First-principles data

zinc blende AlN co-doped with 12.5% Ga and 12.5% La on the cation sites, no applied stress, one SQS realization with cell contents Al36Ga6La6N48 by HSE06 on r2SCAN+rVV10 geometries (remark: not checked against measurements) => energy relative to the wurtzite phase 33.2 meV per formula unit
zinc blende GaN with Be on 8.33% of the cation sites and Ti on 8.33% of the cation sites, stress-free, one quasi-random Ga40Be4Ti4N48 cell by HSE06 on r2SCAN+rVV10 geometries (remark: not checked against measurements) => energy relative to the wurtzite phase 7.0 meV per formula unit
zinc blende AlN co-doped with 8.33% Li and 8.33% Ta on the cation sites, no applied stress, one SQS realization with cell contents Al40Li4Ta4N48 by LDA (remark: not checked against measurements) => energy relative to the wurtzite phase 12.9 meV per formula unit
rock salt Al0.67Sc0.33N with P on 2.08% of the anion sites, no applied stress, one SQS realization with cell contents Al32Sc16PN47 by LDA (remark: the same calculation in r2SCAN+rVV10 missed its lab check) => energy relative to the wurtzite phase 50.7 meV per formula unit
ZB ZnS containing 8.33% calcium (cation basis), no applied stress, one SQS realization with cell contents Zn44Ca4S48 by HSE06 on r2SCAN+rVV10 geometries (remark: not checked against measurements) => energy relative to the wurtzite phase 1.1 meV per formula unit
NaCl-type AlN with 16.7% Mg and 16.7% Sn substitution on the cation sublattice, no applied stress, one SQS realization with cell contents Al32Mg8Sn8N48 by PBEsol (remark: the same calculation in r2SCAN+rVV10 missed its lab check) => energy relative to the wurtzite phase 217.3 meV per formula unit
layered hexagonal (held flat) AlN with Mg on 25% of the cation sites and Ge on 25% of the cation sites, stress-free, one quasi-random Al24Mg12Ge12N48 cell by HSE06 on r2SCAN+rVV10 geometries (remark: not checked against measurements) => energy relative to the wurtzite phase 269.2 meV per formula unit
rock salt AlN with Ca on 4.17% of the cation sites and Ge on 4.17% of the cation sites, stress-free, one quasi-random Al44Ca2Ge2N48 cell by PBEsol (remark: the same calculation in r2SCAN+rVV10 missed its lab check) => energy relative to the wurtzite phase 256.0 meV per formula unit